| Crystal | Space group | Functional | Remark | Enthalpy of mixing ΔH_mix from the Immm end members KTl2Br3 and KIn2Br3 [meV atom⁻¹] |
|---|---|---|---|---|
| In3TlK2Br6 | C2 | revTPSS | doubtful: it includes the strain energy of another functional's geometry | 0.136 |